Computed values

With PBE+D3(BJ), we obtain for a neutral vacant S site (Va_S) (site 1 of 3) in Sn2S3Se (P3m1) (24-atom supercell, referenced to the pure elements) a formation energy of 1.82 eV. Calculations on a neutral Ti vacancy in TiTaCN (R3m) (28-atom cell, from the pure elements) with GGA-PBEsol yield a formation energy of 4.32 eV. With SevenNet-l3i5+D3(BJ) (machine-learned potential), we obtain for a neutral vacant Mg site (Va_Mg) (site 1 of 3) in MgZnO2 (magnesium zinc oxide) (Cm) (24-atom supercell, referenced to the pure elements) a formation energy of 8.35 eV. With GGA-PBE, we obtain for a neutral Hf self-interstitial (Hf_i) in ZnHfSb2 (zinc hafnium antimonide) (R3m) (28-atom supercell, referenced to the pure elements) a formation energy of -2.50 eV. Calculations on a neutral vacant Si site (Va_Si) in Si4GeC3 (P-43m) (32-atom supercell, referenced to the pure elements) with GGA-PBEsol (remark: doubtful) yield a formation energy of 1.39 eV. Experiment gives Te (P3121) a vacancy formation energy of 0.8 eV (single crystal, approximate, from quenched-in acceptor concentration attributed to vacancies, quenching). With MACE-MPA-0+D3(BJ) (machine-learned potential), we obtain for a neutral monovacancy (Va_Te) in trigonal tellurium (P3221) (+1% biaxial (0001) strain, 27-atom supercell, elemental reference states) (remark: doubtful) a formation energy of 0.70 eV. Calculations on neutral antisite Bi on the Te sublattice (Bi_Te) (site 6 of 7) in GeBiSb3Te7 (P3m1) (36-atom supercell, referenced to the pure elements) with rVV10 yield a formation energy of 1.09 eV. Calculations on the neutral B interstitial (B_i) in FeSi-type PtAl (32-atom host supercell, Al-rich regime) with r²SCAN yield a formation energy of 2.82 eV. Calculations on the neutral H interstitial (H_i) in Ga3Al2P2As3 (R3m) (30-atom supercell, referenced to the pure elements) with SevenNet-0 (machine-learned potential) yield a formation energy of 0.74 eV. Calculations on a neutral vacant Si site (Va_Si) (site 3 of 7) in Sn2GeSi7 (Imm2) (30-atom supercell, referenced to the pure elements) with PET-MAD-S 1.6 (machine-learned potential) yield a formation energy of 1.66 eV. Calculations on a neutral vacant Mo site (Va_Mo) in W2MoSi6 (tungsten molybdenum silicide) (C222) (36-atom supercell, referenced to the pure elements) with PET-OMat-S (machine-learned potential) yield a formation energy of 2.80 eV. With r²SCAN, we obtain for a neutral vacant vanadium site (Va_V) in tetragonal rutile vanadium dioxide (24-atom host supercell, O-rich regime) (remark: doubtful: it includes the strain energy of another functional's geometry) a formation energy of -2.76 eV. With GGA-PBEsol, we obtain for a neutral As vacancy (site 1 of 2) in Sn4As3 (R-3m) (28-atom cell, Sn-rich) a formation energy of 0.88 eV. With PET-OMat-S (machine-learned potential), we obtain for neutral antisite Ag on the Sn sublattice (Ag_Sn) in Li2AgSn intermetallic (Fm-3m) (32-atom supercell, referenced to the pure elements) a formation energy of 0.26 eV. Calculations on a neutral vacant B site (Va_B) (next to 3 As and 1 Sb) in B2AsSb (R3m) (28-atom supercell, referenced to the pure elements) with r²SCAN (remark: doubtful: it includes the strain energy of another functional's geometry) yield a formation energy of 1.74 eV. With GGA-PBE, we obtain for a neutral O self-interstitial (O_i) in Si2GeO6 (C2) (36-atom supercell, referenced to the pure elements) a formation energy of 1.98 eV. Calculations on the neutral H interstitial (H_i) in GeHf5N8 (I-4) (28-atom supercell, referenced to the pure elements) with LDA (remark: doubtful: it includes the strain energy of another functional's geometry) yield a formation energy of 0.24 eV. Calculations on a neutral vacant Ga site (Va_Ga) (site 4 of 5) in Ga5AlP6 (gallium aluminum phosphide) (Pm) (24-atom supercell, referenced to the pure elements) with MACE-MPA-0 (machine-learned potential) yield a formation energy of 2.83 eV. With MACE-MPA-0 (machine-learned potential), we obtain for a neutral Sn self-interstitial (Sn_i) in Hf2ZrSnO8 (hafnium zirconium tin oxide) (Fmm2) (24-atom supercell, referenced to the pure elements) a formation energy of 8.20 eV. With PET-OMat-S (machine-learned potential), we obtain for neutral antisite C on the N sublattice (C_N) in Zr2CN (P4/mmm) (32-atom supercell, referenced to the pure elements) a formation energy of 1.78 eV. Calculations on a neutral vacant Zn site (Va_Zn) (12-fold site) in SrZn13 intermetallic (Fm-3c) (28-atom host supercell, Zn-rich regime) with PW91 (remark: doubtful: it includes the strain energy of another functional's geometry) yield a formation energy of -0.39 eV. Calculations on a neutral Ta vacancy in TaWMoP3 (P3m1) (24-atom cell, from the pure elements) with SevenNet-l3i5 (machine-learned potential) yield a formation energy of 2.61 eV. With GGA-PBEsol, we obtain for a neutral Zr-on-Hf antisite in HfZrO4 (I41/a) (24-atom cell, from the pure elements) a formation energy of 0.07 eV. Calculations on neutral antisite Te on the Bi sublattice (Te_Bi) in Bi2Sb2Se3Te3 (P-1) (30-atom supercell, referenced to the pure elements) with MACE-MPA-0+D3(BJ) (machine-learned potential) yield a formation energy of 1.19 eV.